At the r²SCAN level, a F–Mg defect pair (F$_\text{O}$–Mg$_\text{Zr}$) in monoclinic zirconium(IV) oxide (space group P2$_1$/c) (charge state -1, at the O site coordinated by 3 Zr at 2.05–2.16 Å) (remark: such values missed their lab check) shows an initial-state ΔE$_B$(O 1s), defective minus perfect crystal, for a single atom 2.2 Å from the defect centre (lower signed value of 2 site types there) of -0.68 eV, an O 1s BE(defective) − BE(pristine), initial state only, single atom, higher-valued of 2 kinds of site at 2.2 Å from the defect centre of -0.60 eV, an initial-state ΔBE(O 1s) vs. defect-free crystal (single atom at r = 2.3 Å from defect center) of -0.51 eV, an initial-state ΔBE(O 1s) vs. defect-free crystal (single atom at r = 2.6 Å from defect center) of -0.66 eV, an initial-state ΔBE(O 1s) vs. defect-free crystal (single atom at r = 2.7 Å from defect center) of -0.59 eV and an initial-state ΔE$_B$(O 1s), defective minus perfect crystal, for a single atom 3.2 Å from the defect centre (lower signed value of 2 site types there) of -0.44 eV. At the r²SCAN level, an Al–W defect pair (Al$_\text{Zr}$–W$_\text{Hf}$) in hafnium zirconate (space group Pc) (polar o-phase, (001) planes stacked Hf/Zr/Hf/Zr, q = +1) (remark: such values missed their lab check) shows an O 1s BE(defective) − BE(pristine), initial state only, single atom, higher-valued of 2 kinds of site at 3.9 Å from the defect centre of 0.65 eV. At the r²SCAN level, a La–vacancy defect pair (La$_\text{Al}$–V$_\text{Al}$) in alpha-aluminum(III) oxide (defect charge of -3) (remark: such values missed their lab check) shows an initial-state ΔBE(O 1s) vs. defect-free crystal (single atom at r = 1.1 Å from defect center) of -1.55 eV, an initial-state ΔBE(O 1s) vs. defect-free crystal (single atom at r = 1.8 Å from defect center) of -1.21 eV, an initial-state ΔBE(O 1s) vs. defect-free crystal (single atom at r = 2.1 Å from defect center) of -1.28 eV, an initial-state ΔBE(O 1s) vs. defect-free crystal (single atom at r = 2.2 Å from defect center) of -1.16 eV, an initial-state ΔBE(O 1s) vs. defect-free crystal (single atom at r = 2.5 Å from defect center) of -1.30 eV and an initial-state ΔBE(O 1s) vs. defect-free crystal (single atom at r = 2.8 Å from defect center) of -1.11 eV. According to r²SCAN, a Ga–Ti defect pair (Ga$_\text{In}$–Ti$_\text{In}$) in bixbyite diindium trioxide (charge state +1, at the In site coordinated by 6 O at 2.13–2.23 Å) (remark: such values missed their lab check) has an initial-state ΔE$_B$(O 1s), defective minus perfect crystal, for a single atom 2.9 Å from the defect centre (lower signed value of 2 site types there) of 0.25 eV, an O 1s BE(defective) − BE(pristine), initial state only, single atom, higher-valued of 2 kinds of site at 2.9 Å from the defect centre of 0.44 eV, an initial-state ΔBE(O 1s) vs. defect-free crystal (single atom at r = 3.6 Å from defect center) of 0.45 eV, an initial-state ΔBE(O 1s) vs. defect-free crystal (single atom at r = 3.8 Å from defect center) of 0.44 eV, an initial-state ΔBE(O 1s) vs. defect-free crystal (single atom at r = 3.9 Å from defect center) of 0.36 eV and an initial-state ΔBE(O 1s) vs. defect-free crystal (single atom at r = 4.0 Å from defect center) of 0.20 eV. At the r²SCAN level, a Sn–Sn defect pair (Sn$_\text{Hf}$–Sn$_\text{Hf}$) in monoclinic hafnium(IV) oxide (space group P2$_1$/c) (defect charge of -2) (remark: such values missed their lab check) shows an initial-state ΔBE(O 1s) vs. defect-free crystal (single atom at r = 4.4 Å from defect center) of -0.77 eV and an initial-state ΔBE(O 1s) vs. defect-free crystal (single atom at r = 5.1 Å from defect center) of -0.58 eV. At the r²SCAN level, a Mg–Si defect pair (Mg$_\text{Ga}$–Si$_\text{Ga}$) in beta-gallium sesquioxide (space group C2/m) (0 charge state, on two gallium sites, the first with 6 oxygen neighbors at 1.94–2.07 Å, the second with 4 at 1.84–1.87 Å) (remark: such values missed their lab check) shows an initial-state ΔBE(O 1s) vs. defect-free crystal (single atom at r = 3.1 Å from defect center) of -0.76 eV, an initial-state ΔBE(O 1s) vs. defect-free crystal (single atom at r = 3.2 Å from defect center) of -0.50 eV and an initial-state ΔBE(O 1s) vs. defect-free crystal (single atom at r = 3.6 Å from defect center) of -0.58 eV.